AlGaHgS₃Se in No. 1 was studied in HSE06, where its calculated band-gap energy equals 2.61 eV.